At the PBE level, tetragonal Ge2STe (space group P4/mmm, tetragonal) (1.5 GPa) shows a volume change of -2.597 %. At the MACE-MPA-0 (machine-learned potential) level, monoclinic TaNb4C5 (space group C2/m, monoclinic) shows an atomic volume of 11.4 Å^3/atom. At the LDA level, rhombohedral ScGaN2 (space group R-3m, rhombohedral) (+0.5% equibiaxial strain in (0001)) shows a calculated smallest valence-to-conduction band gap at the same k-point of 2.857 eV. According to MACE-MPA-0 (machine-learned potential), orthorhombic Mn2FePtNi12 (space group Pmmm, orthorhombic) (-2% equibiaxial strain in (010)) has an atomic volume of 11.4 Å^3/atom. According to LDA, Hg4SSe2Te (space group Cm) has an E_form of -0.23 eV per atom. According to PBE, monoclinic Pb6MgZnSe8 (space group P2/m, monoclinic) has a calculated band gap Eg of 0.29 eV. At the PBE+U level, tetragonal Gd2Rh5CoB2 (space group P4/mbm, tetragonal) shows an atomic volume of 14.5 Å^3/atom. At the r2SCAN level, BaSe2 (space group I4/mmm) shows a lowest zone-centre optic mode frequency (negative when imaginary) of 54.84 cm⁻¹.